Computed values

crystal, space group, case, method, cleavage energy Ecl [J/m^2]
AsP, P3m1, "two-dimensional crystal, 1 ML", rVV10, 0.4
BiGaSnTe, R3m, "two-dimensional crystal, 1 ML", r2SCAN+D3(BJ), 0.3